Calculated properties

Ti2CN (P3m1, trigonal), vanadium at the Ti position (site 6 of 6), 1 in 24 by MACE-MPA-0 (machine-learned potential) => substitution energy 1.5 eV
CaGe2O5 (P-1, triclinic), Zn_Ge (site 3 of 3), 1 in 8 by DD-RSH-CAM => calculated gap between filled and empty levels 3.219 eV, net spin moment of the cell 2 μB, largest spin moment on one atom 0.682 μB
Ba6ZrO8 (Fm-3m, cubic) by r2SCAN => longitudinal speed of sound in a polycrystal 4.949 km/s, transverse speed of sound in a polycrystal 2.740 km/s, elastic Debye temperature 330.3 K
GeSi7C7Sn (P3m1, trigonal) by r²SCAN-L => density of states within about 0.4 eV of the Fermi level 0.128 states/eV per atom